ruthenium aluminide (RuAl) in Pm-3m, N hopping between interstitial positions
functional: r2SCAN + harmonic transition-state theory
remark: not checked against measurements
log₁₀[D(100 °C)/(m² s⁻¹)]: -33.7
log₁₀[D(400 °C)/(m² s⁻¹)]: -21.5
log₁₀[D(800 °C)/(m² s⁻¹)]: -15.8
apparent activation energy of the diffusion coefficient at 400 °C: 2.03 eV
log10 of the diffusion pre-exponential factor D0 (m²/s) at 400 °C: -6.3

gas-phase reaction BMe2(hfac) → BMe2 + hfac, hfac: hexafluoroacetylacetonato
functional: a collision-limit estimate on r2SCAN-D4//PBE0-D3(BJ)
remark: not checked against measurements
upper limit of log10 k∞ (k∞ in s⁻¹) at 200 °C: -36.4
upper limit of log10 k∞ (k∞ in s⁻¹) at 300 °C: -26.3
upper limit of log10 k∞ (k∞ in s⁻¹) at 400 °C: -19.2